Relaxed structures from a DFT study of interstitial Li at the threading edge (a-type) dislocation in AlN (P63mc)

They can include metastable forms and reference structures, such as a clean host or a free molecule. Learned potentials proposed many of the starting structures, and made any amorphous part.

The defect in the perfect supercell (Al336LiN336, charge -1), relaxed in r2SCAN:
673
Lattice="17.088 -18.8346 0 20.1949 18.8346 0 0 0 9.9566" pbc="T T T"
Al 14.013 -11.676 0.016
Al 20.171 -11.651 0.018
Li 18.567 -16.131 1.188
N 18.787 -14.42 1.742
N 17.114 -17.066 1.849
N 15.404 -14.409 1.78
N 17.086 -11.499 1.774
N 21.802 -14.344 1.882
N 10.884 -11.664 1.887
N 14.031 -11.682 1.906
N 20.141 -11.684 1.907
N 23.296 -11.655 1.887
N 9.323 -8.972 1.886
N 12.432 -8.972 1.886
N 21.742 -8.969 1.887
N 24.853 -8.967 1.887
N 15.52 -8.924 1.879
N 18.652 -8.923 1.879
N 7.768 -6.282 1.885
N 10.874 -6.278 1.885
N 13.972 -6.26 1.883
N 17.086 -6.258 1.882
N 20.201 -6.258 1.883
N 23.3 -6.275 1.886
N 26.406 -6.279 1.886
N 29.512 -6.283 1.886
N 6.214 -3.593 1.884
N 9.32 -3.589 1.884
N 12.423 -3.58 1.885
N 15.531 -3.577 1.884
N 18.641 -3.576 1.885
N 21.75 -3.578 1.885
N 24.853 -3.586 1.886
N 27.958 -3.591 1.885
N 31.063 -3.596 1.884
N 1.556 -0.94 1.887
N 4.659 -0.905 1.881
N 7.767 -0.9 1.881
N 10.872 -0.895 1.884
N 13.978 -0.892 1.885
N 17.086 -0.89 1.886
N 20.194 -0.891 1.886
N 23.3 -0.893 1.886
N 26.404 -0.898 1.885
N 29.508 -0.903 1.883
N 32.611 -0.914 1.879
N 35.726 -0.905 1.883
N 3.081 1.786 1.856
N 6.21 1.79 1.88
N 9.32 1.794 1.884
N 12.426 1.796 1.886
N 15.533 1.797 1.886
N 18.64 1.797 1.887
N 21.746 1.797 1.887
N 24.851 1.795 1.886
N 27.955 1.791 1.884
N 31.057 1.784 1.88
N 34.156 1.761 1.875
N 7.785 4.486 1.882
N 10.879 4.486 1.885
N 13.982 4.486 1.886
N 17.087 4.486 1.887
N 20.193 4.485 1.887
N 23.299 4.485 1.886
N 26.403 4.484 1.885
N 29.501 4.481 1.883
N 32.587 4.473 1.88
N 9.319 7.176 1.886
N 12.426 7.175 1.887
N 15.533 7.174 1.887
N 18.64 7.174 1.887
N 21.747 7.174 1.887
N 24.855 7.173 1.886
N 27.964 7.173 1.886
N 10.871 9.864 1.887
N 13.978 9.863 1.887
N 17.086 9.861 1.886
N 20.194 9.861 1.887
N 23.302 9.861 1.886
N 26.41 9.861 1.886
N 18.638 12.548 1.885
N 21.747 12.548 1.886
N 24.857 12.548 1.885
N 15.531 12.55 1.886
N 17.084 15.238 1.884
N 20.19 15.231 1.884
N 23.304 15.231 1.884
Al 13.948 -15.266 2.452
Al 20.277 -15.216 2.495
Al 18.41 -12.659 2.534
Al 12.47 -12.561 2.467
Al 15.737 -12.645 2.523
Al 21.712 -12.54 2.469
Al 10.886 -9.873 2.474
Al 14.003 -9.892 2.467
Al 20.168 -9.889 2.467
Al 23.29 -9.864 2.475
Al 26.402 -9.865 2.475
Al 17.086 -9.812 2.451
Al 9.326 -7.181 2.474
Al 12.433 -7.182 2.472
Al 15.528 -7.155 2.472
Al 18.645 -7.154 2.472
Al 21.74 -7.177 2.473
Al 24.849 -7.175 2.475
Al 27.956 -7.177 2.475
Al 4.664 -4.494 2.474
Al 7.77 -4.49 2.474
Al 10.875 -4.487 2.474
Al 13.977 -4.477 2.474
Al 17.086 -4.475 2.473
Al 20.195 -4.475 2.475
Al 23.298 -4.484 2.475
Al 26.404 -4.486 2.475
Al 29.51 -4.489 2.475
Al 3.111 -1.814 2.475
Al 6.216 -1.799 2.472
Al 9.321 -1.796 2.473
Al 12.425 -1.791 2.474
Al 15.532 -1.789 2.475
Al 18.64 -1.788 2.475
Al 21.747 -1.789 2.476
Al 24.852 -1.794 2.475
Al 27.957 -1.796 2.474
Al 31.061 -1.801 2.472
Al 34.17 -1.794 2.47
Al 1.524 0.825 2.516
Al 4.647 0.894 2.462
Al 7.765 0.894 2.471
Al 10.873 0.897 2.474
Al 13.979 0.899 2.475
Al 17.086 0.9 2.476
Al 20.193 0.9 2.476
Al 23.3 0.899 2.476
Al 26.405 0.896 2.475
Al 29.51 0.893 2.472
Al 32.613 0.883 2.468
Al 35.75 0.924 2.457
Al 6.238 3.591 2.474
Al 9.327 3.589 2.474
Al 12.428 3.589 2.475
Al 15.534 3.589 2.476
Al 18.64 3.589 2.476
Al 21.747 3.589 2.476
Al 24.854 3.588 2.475
Al 27.958 3.587 2.474
Al 31.056 3.584 2.471
Al 7.757 6.282 2.474
Al 10.87 6.279 2.475
Al 13.978 6.279 2.476
Al 17.086 6.278 2.476
Al 20.194 6.278 2.476
Al 23.303 6.278 2.476
Al 26.413 6.277 2.475
Al 29.528 6.276 2.473
Al 12.423 8.968 2.476
Al 15.531 8.967 2.476
Al 18.64 8.967 2.476
Al 21.749 8.967 2.476
Al 24.858 8.966 2.475
Al 27.969 8.965 2.475
Al 13.976 11.657 2.475
Al 17.084 11.655 2.475
Al 20.193 11.655 2.475
Al 23.303 11.654 2.475
Al 26.413 11.653 2.475
Al 15.529 14.346 2.474
Al 18.635 14.343 2.474
Al 21.747 14.342 2.474
Al 20.183 17.025 2.472
Al 17.056 -14.812 2.609
N 13.975 -15.25 4.363
N 20.201 -15.242 4.38
N 12.413 -12.555 4.37
N 21.764 -12.549 4.371
N 10.871 -9.865 4.375
N 23.304 -9.86 4.376
N 26.408 -9.865 4.375
N 13.971 -9.849 4.37
N 17.086 -9.847 4.361
N 20.204 -9.842 4.368
N 9.32 -7.176 4.375
N 12.424 -7.167 4.373
N 15.531 -7.157 4.371
N 18.642 -7.156 4.372
N 21.75 -7.162 4.373
N 24.854 -7.172 4.375
N 27.959 -7.176 4.375
N 4.662 -4.492 4.374
N 7.767 -4.487 4.374
N 10.872 -4.482 4.374
N 13.978 -4.474 4.374
N 17.086 -4.471 4.373
N 20.195 -4.473 4.374
N 23.301 -4.479 4.375
N 26.405 -4.484 4.375
N 29.51 -4.489 4.374
N 3.109 -1.809 4.374
N 6.215 -1.798 4.37
N 9.32 -1.794 4.373
N 12.426 -1.789 4.374
N 15.533 -1.786 4.375
N 18.64 -1.785 4.375
N 21.747 -1.787 4.375
N 24.852 -1.792 4.375
N 27.956 -1.797 4.374
N 31.061 -1.801 4.372
N 34.167 -1.806 4.369
N 1.556 0.868 4.391
N 4.656 0.895 4.363
N 7.768 0.894 4.37
N 10.874 0.898 4.373
N 13.98 0.901 4.375
N 17.086 0.902 4.375
N 20.193 0.902 4.376
N 23.299 0.899 4.375
N 26.404 0.896 4.374
N 29.507 0.891 4.372
N 32.611 0.886 4.367
N 35.725 0.879 4.362
N 6.222 3.587 4.373
N 9.324 3.587 4.374
N 12.428 3.589 4.375
N 15.534 3.59 4.376
N 18.64 3.59 4.376
N 21.746 3.589 4.376
N 24.852 3.588 4.375
N 27.956 3.585 4.374
N 31.058 3.581 4.371
N 7.772 6.279 4.374
N 10.875 6.279 4.375
N 13.98 6.279 4.376
N 17.086 6.279 4.376
N 20.193 6.279 4.376
N 23.3 6.278 4.376
N 26.406 6.277 4.375
N 29.51 6.276 4.373
N 12.425 8.968 4.376
N 15.532 8.967 4.376
N 18.639 8.967 4.376
N 21.747 8.967 4.376
N 24.855 8.967 4.375
N 27.961 8.967 4.375
N 13.977 11.656 4.375
N 17.084 11.655 4.375
N 20.193 11.655 4.375
N 23.301 11.655 4.375
N 26.409 11.656 4.375
N 15.528 14.343 4.373
N 18.637 14.342 4.374
N 21.747 14.342 4.375
N 20.193 17.026 4.373
N 17.082 -15.291 4.469
N 15.492 -12.525 4.452
N 18.684 -12.515 4.462
Al 15.529 -8.964 4.95
Al 18.642 -8.963 4.95
Al 35.721 -0.906 4.95
Al 34.174 1.794 4.94
Al 17.078 -17.064 4.971
Al 15.533 -14.331 4.973
Al 18.621 -14.321 4.969
Al 21.755 -14.334 4.963
Al 10.874 -11.663 4.961
Al 17.081 -11.659 4.958
Al 23.304 -11.655 4.963
Al 13.959 -11.642 4.969
Al 20.218 -11.632 4.967
Al 9.324 -8.972 4.964
Al 12.429 -8.965 4.961
Al 21.746 -8.958 4.961
Al 24.851 -8.967 4.965
Al 7.769 -6.282 4.964
Al 10.875 -6.278 4.963
Al 13.979 -6.274 4.962
Al 17.086 -6.272 4.96
Al 20.193 -6.271 4.963
Al 23.299 -6.274 4.964
Al 26.405 -6.278 4.965
Al 29.511 -6.281 4.964
Al 6.215 -3.592 4.962
Al 9.321 -3.589 4.963
Al 12.426 -3.585 4.963
Al 15.532 -3.583 4.963
Al 18.64 -3.582 4.963
Al 21.747 -3.583 4.964
Al 24.853 -3.586 4.964
Al 27.958 -3.589 4.964
Al 31.064 -3.592 4.963
Al 1.553 -0.92 4.974
Al 4.659 -0.902 4.955
Al 7.767 -0.898 4.96
Al 10.873 -0.896 4.963
Al 13.979 -0.894 4.964
Al 17.086 -0.894 4.964
Al 20.193 -0.894 4.965
Al 23.3 -0.895 4.965
Al 26.406 -0.897 4.964
Al 29.511 -0.899 4.962
Al 32.617 -0.901 4.959
Al 3.099 1.795 4.958
Al 6.213 1.795 4.953
Al 9.319 1.794 4.961
Al 12.426 1.795 4.964
Al 15.533 1.796 4.965
Al 18.64 1.796 4.965
Al 21.747 1.796 4.965
Al 24.854 1.795 4.964
Al 27.96 1.793 4.962
Al 31.065 1.792 4.958
Al 7.769 4.488 4.964
Al 10.874 4.486 4.964
Al 13.98 4.485 4.965
Al 17.087 4.485 4.965
Al 20.194 4.485 4.965
Al 23.301 4.485 4.965
Al 26.408 4.484 4.964
Al 29.515 4.483 4.962
Al 32.621 4.489 4.95
Al 9.319 7.176 4.964
Al 12.425 7.175 4.965
Al 15.532 7.174 4.965
Al 18.64 7.174 4.965
Al 21.748 7.174 4.965
Al 24.856 7.173 4.965
Al 27.964 7.172 4.963
Al 10.87 9.865 4.965
Al 13.977 9.864 4.965
Al 17.085 9.863 4.965
Al 20.194 9.863 4.965
Al 23.303 9.862 4.965
Al 26.412 9.862 4.965
Al 24.857 12.55 4.964
Al 15.53 12.552 4.964
Al 18.638 12.551 4.964
Al 21.748 12.55 4.965
Al 17.082 15.241 4.961
Al 20.191 15.238 4.964
Al 23.303 15.236 4.965
N 15.521 -8.952 6.848
N 18.651 -8.952 6.849
N 34.162 1.779 6.838
N 32.609 4.486 6.85
N 17.08 -17.077 6.88
N 15.524 -14.358 6.874
N 18.652 -14.348 6.876
N 21.762 -14.343 6.857
N 10.868 -11.66 6.864
N 23.309 -11.655 6.865
N 13.957 -11.644 6.872
N 17.081 -11.634 6.857
N 20.226 -11.633 6.868
N 9.319 -8.97 6.864
N 12.422 -8.962 6.864
N 21.754 -8.956 6.863
N 24.856 -8.966 6.865
N 7.767 -6.282 6.863
N 10.871 -6.275 6.863
N 13.975 -6.268 6.861
N 17.086 -6.267 6.86
N 20.198 -6.266 6.862
N 23.303 -6.271 6.864
N 26.407 -6.278 6.864
N 29.512 -6.282 6.864
N 6.215 -3.594 6.861
N 9.319 -3.588 6.863
N 12.424 -3.582 6.863
N 15.532 -3.58 6.863
N 18.64 -3.579 6.863
N 21.749 -3.58 6.864
N 24.854 -3.585 6.864
N 27.959 -3.59 6.864
N 31.064 -3.595 6.862
N 1.554 -0.915 6.87
N 4.663 -0.91 6.854
N 7.768 -0.899 6.861
N 10.873 -0.895 6.863
N 13.979 -0.892 6.864
N 17.086 -0.891 6.864
N 20.194 -0.892 6.864
N 23.3 -0.893 6.864
N 26.405 -0.897 6.863
N 29.509 -0.901 6.861
N 32.615 -0.908 6.858
N 35.721 -0.919 6.851
N 3.112 1.777 6.857
N 6.22 1.792 6.853
N 9.323 1.794 6.861
N 12.427 1.796 6.864
N 15.533 1.797 6.864
N 18.64 1.797 6.865
N 21.746 1.796 6.865
N 24.852 1.795 6.864
N 27.956 1.792 6.862
N 31.059 1.789 6.857
N 7.773 4.486 6.863
N 10.876 4.486 6.864
N 13.981 4.485 6.865
N 17.087 4.486 6.865
N 20.193 4.485 6.865
N 23.299 4.485 6.865
N 26.404 4.484 6.864
N 29.508 4.483 6.862
N 9.323 7.176 6.864
N 12.427 7.175 6.865
N 15.533 7.174 6.865
N 18.64 7.174 6.865
N 21.747 7.174 6.865
N 24.853 7.173 6.865
N 27.959 7.173 6.864
N 10.873 9.865 6.865
N 13.979 9.863 6.865
N 17.086 9.862 6.865
N 20.194 9.862 6.865
N 23.301 9.862 6.865
N 26.408 9.862 6.864
N 15.531 12.55 6.864
N 18.639 12.549 6.864
N 21.747 12.55 6.864
N 24.855 12.55 6.864
N 17.082 15.235 6.861
N 20.192 15.236 6.864
N 23.302 15.237 6.864
Al 13.968 -15.255 7.427
Al 17.087 -15.257 7.427
Al 20.207 -15.249 7.421
Al 15.527 -12.546 7.427
Al 18.647 -12.523 7.4
Al 17.084 -9.842 7.425
Al 15.531 -7.17 7.447
Al 18.64 -7.168 7.447
Al 6.217 -1.802 7.448
Al 31.063 -1.798 7.45
Al 34.167 -1.804 7.447
Al 1.55 0.887 7.45
Al 4.673 0.885 7.427
Al 7.77 0.895 7.448
Al 29.511 0.895 7.45
Al 32.614 0.893 7.442
Al 35.705 0.879 7.427
Al 6.216 3.59 7.447
Al 31.068 3.588 7.447
Al 12.429 -12.556 7.46
Al 21.748 -12.546 7.462
Al 10.879 -9.869 7.453
Al 13.98 -9.864 7.459
Al 20.196 -9.854 7.459
Al 23.297 -9.862 7.454
Al 26.404 -9.865 7.454
Al 9.324 -7.179 7.453
Al 12.428 -7.175 7.453
Al 21.746 -7.169 7.454
Al 24.851 -7.174 7.454
Al 27.957 -7.176 7.454
Al 4.662 -4.491 7.452
Al 7.77 -4.49 7.452
Al 10.875 -4.486 7.453
Al 13.979 -4.481 7.452
Al 17.086 -4.48 7.452
Al 20.193 -4.479 7.452
Al 23.299 -4.482 7.454
Al 26.405 -4.485 7.454
Al 29.51 -4.488 7.453
Al 3.109 -1.803 7.452
Al 9.322 -1.796 7.451
Al 12.426 -1.792 7.453
Al 15.533 -1.791 7.453
Al 18.64 -1.79 7.453
Al 21.747 -1.79 7.454
Al 24.853 -1.793 7.454
Al 27.958 -1.795 7.452
Al 10.874 0.897 7.452
Al 13.98 0.899 7.454
Al 17.086 0.899 7.454
Al 20.194 0.899 7.454
Al 23.3 0.899 7.454
Al 26.406 0.897 7.453
Al 9.322 3.588 7.452
Al 12.427 3.589 7.454
Al 15.533 3.589 7.454
Al 18.64 3.589 7.455
Al 21.747 3.589 7.455
Al 24.854 3.588 7.454
Al 27.961 3.587 7.452
Al 7.765 6.281 7.454
Al 10.872 6.279 7.454
Al 13.979 6.278 7.454
Al 17.086 6.278 7.455
Al 20.194 6.278 7.455
Al 23.302 6.278 7.454
Al 26.41 6.277 7.454
Al 29.518 6.277 7.453
Al 12.424 8.968 7.454
Al 15.531 8.967 7.454
Al 18.64 8.967 7.454
Al 21.748 8.967 7.454
Al 24.857 8.966 7.454
Al 27.966 8.966 7.454
Al 13.976 11.656 7.454
Al 17.084 11.656 7.454
Al 20.193 11.656 7.454
Al 23.302 11.655 7.454
Al 26.411 11.655 7.453
Al 15.529 14.344 7.452
Al 18.637 14.344 7.452
Al 21.747 14.344 7.453
Al 20.187 17.034 7.452
N 13.953 -15.275 9.307
N 17.112 -15.273 9.337
N 20.223 -15.275 9.31
N 15.543 -12.561 9.317
N 18.641 -12.507 9.292
N 17.085 -9.811 9.303
N 15.53 -7.156 9.346
N 18.643 -7.154 9.345
N 6.222 -1.807 9.348
N 31.058 -1.804 9.349
N 34.162 -1.811 9.348
N 4.703 0.865 9.328
N 7.778 0.892 9.348
N 29.504 0.891 9.349
N 32.599 0.881 9.342
N 35.672 0.859 9.323
N 6.224 3.582 9.347
N 31.059 3.581 9.345
N 12.434 -12.562 9.36
N 21.74 -12.557 9.362
N 10.877 -9.869 9.353
N 13.986 -9.867 9.359
N 20.192 -9.853 9.359
N 23.298 -9.863 9.353
N 26.406 -9.865 9.354
N 9.322 -7.178 9.353
N 12.428 -7.175 9.353
N 21.748 -7.168 9.353
N 24.853 -7.174 9.354
N 27.958 -7.177 9.354
N 4.662 -4.491 9.352
N 7.77 -4.491 9.352
N 10.874 -4.485 9.352
N 13.978 -4.475 9.351
N 17.086 -4.471 9.351
N 20.195 -4.473 9.351
N 23.3 -4.48 9.354
N 26.404 -4.485 9.353
N 29.509 -4.49 9.352
N 3.109 -1.801 9.352
N 9.323 -1.797 9.351
N 12.427 -1.79 9.352
N 15.533 -1.786 9.352
N 18.64 -1.785 9.353
N 21.747 -1.788 9.353
N 24.852 -1.793 9.353
N 27.955 -1.797 9.352
N 1.556 0.899 9.356
N 10.877 0.897 9.352
N 13.981 0.901 9.353
N 17.087 0.902 9.354
N 20.193 0.901 9.354
N 23.299 0.899 9.354
N 26.403 0.896 9.352
N 9.325 3.587 9.351
N 12.429 3.589 9.353
N 15.534 3.59 9.354
N 18.64 3.59 9.354
N 21.746 3.59 9.354
N 24.852 3.588 9.353
N 27.956 3.585 9.351
N 7.765 6.279 9.354
N 10.872 6.279 9.354
N 13.979 6.279 9.354
N 17.086 6.279 9.354
N 20.194 6.279 9.354
N 23.301 6.278 9.354
N 26.408 6.278 9.354
N 29.517 6.277 9.353
N 12.425 8.968 9.354
N 15.532 8.967 9.354
N 18.64 8.967 9.354
N 21.747 8.967 9.354
N 24.855 8.967 9.354
N 27.963 8.967 9.353
N 13.976 11.655 9.353
N 17.085 11.655 9.353
N 20.193 11.655 9.354
N 23.301 11.656 9.354
N 26.409 11.655 9.353
N 15.527 14.341 9.352
N 18.637 14.343 9.352
N 21.747 14.345 9.353
N 20.189 17.036 9.352
Al 18.673 -14.273 9.818
Al 16.997 -17.089 9.883
Al 15.517 -14.367 9.9
Al 21.752 -14.351 9.939
Al 10.888 -11.665 9.947
Al 23.29 -11.658 9.947
Al 17.078 -11.608 9.892
Al 9.329 -8.975 9.943
Al 12.437 -8.977 9.946
Al 15.535 -8.956 9.939
Al 18.634 -8.954 9.938
Al 21.74 -8.966 9.947
Al 24.847 -8.969 9.943
Al 7.771 -6.285 9.942
Al 10.878 -6.283 9.942
Al 13.979 -6.273 9.94
Al 17.086 -6.27 9.938
Al 20.193 -6.27 9.941
Al 23.297 -6.277 9.943
Al 26.403 -6.279 9.943
Al 29.51 -6.281 9.943
Al 6.218 -3.598 9.941
Al 9.323 -3.592 9.941
Al 12.426 -3.586 9.942
Al 15.532 -3.583 9.941
Al 18.64 -3.582 9.941
Al 21.747 -3.583 9.942
Al 24.852 -3.587 9.943
Al 27.957 -3.59 9.942
Al 31.062 -3.593 9.941
Al 1.551 -0.901 9.945
Al 4.67 -0.919 9.938
Al 7.771 -0.902 9.938
Al 10.874 -0.897 9.941
Al 13.979 -0.895 9.942
Al 17.086 -0.894 9.942
Al 20.193 -0.894 9.943
Al 23.3 -0.895 9.943
Al 26.405 -0.897 9.942
Al 29.51 -0.9 9.94
Al 32.611 -0.905 9.936
Al 35.711 -0.916 9.944
Al 3.174 1.755 9.864
Al 6.232 1.793 9.936
Al 9.325 1.794 9.94
Al 12.428 1.795 9.942
Al 15.533 1.796 9.943
Al 18.64 1.796 9.943
Al 21.747 1.796 9.943
Al 24.853 1.795 9.943
Al 27.958 1.793 9.941
Al 31.059 1.791 9.937
Al 34.145 1.791 9.935
Al 7.77 4.487 9.94
Al 10.874 4.486 9.942
Al 13.98 4.485 9.943
Al 17.087 4.485 9.944
Al 20.194 4.485 9.944
Al 23.301 4.485 9.943
Al 26.408 4.484 9.942
Al 29.516 4.483 9.94
Al 32.624 4.478 9.939
Al 9.315 7.176 9.944
Al 12.424 7.175 9.943
Al 15.532 7.175 9.944
Al 18.64 7.174 9.944
Al 21.749 7.174 9.944
Al 24.858 7.173 9.943
Al 27.968 7.172 9.943
Al 10.868 9.864 9.943
Al 13.977 9.863 9.943
Al 17.085 9.863 9.943
Al 20.194 9.863 9.943
Al 23.303 9.862 9.943
Al 26.413 9.861 9.943
Al 15.53 12.551 9.943
Al 18.639 12.552 9.942
Al 21.748 12.552 9.943
Al 24.857 12.55 9.942
Al 17.08 15.238 9.941
Al 20.191 15.242 9.941
Al 23.302 15.239 9.941
